Computed values

crystal & symmetry & system & theory & remark & substitution energy [eV] \\
\hline
Ti10Ge7 & P-31m & Ta substituting for Ti (site 2 of 3), 1 in 20 & vdW-DF3-opt2 & doubtful: it includes the strain energy of another functional's geometry & 0.47 \\
Ca3Al3Si2NbO14 & P321 & Hg substituting for Al, 1 in 6 & PBEsol & - & 8.97 \\
YCu4Ga intermetallic & Cmmm, no. 65 & point defect Zn_Ga, sublattice concentration 1/6 & BLYP & doubtful: it includes the strain energy of another functional's geometry & -0.09 \\
hafnium titanium telluride (HfTiTe4) & P2/m, no. 10 & point defect Ta_Hf, sublattice concentration 1/4 & SG4 & doubtful: it includes the strain energy of another functional's geometry & 1.39 \\
Ti8CN4 & P-4m2, no. 115 & point defect W_Ti (site 1 of 4), sublattice concentration 1/16 & PBEsol & - & 1.63 \\
barium hafnium sulfide (Ba4Hf3S10) & I4/mmm, no. 139 & point defect Bi_Hf (site 2 of 2), sublattice concentration 1/6 & PBEsol & - & 5.75 \\
yttrium cobalt nickel arsenide (Y2CoNi3As4) & C222, no. 21 & point defect Sb_As (site 3 of 3), sublattice concentration 1/12 & PET-OMat-S (machine-learned potential) & - & 0.57 \\
Ba2Ag3GaAl4 intermetallic & C222, no. 21 & point defect Ca_Ba, sublattice concentration 1/6 & HSE06 & - & 0.01 \\
Ti5Se4 & I4/m & W substituting for Ti (7-fold site), 1 in 15 & r2SCAN & - & 2.04 \\
HfTiSe3Te & P3m1 & I substituting for Te, 1 in 4 & LDA & doubtful: it includes the strain energy of another functional's geometry & -0.66 \\
Cd5STe4 & Cm & Tl substituting for Cd (site 1 of 5), 1 in 15 & SevenNet-l3i5 (machine-learned potential) & - & 0.78 \\
geikielite (magnesium titanium trioxide) & - & point defect Ta_Mg, sublattice concentration 1/14 & r2SCAN+rVV10 & - & 2.78 \\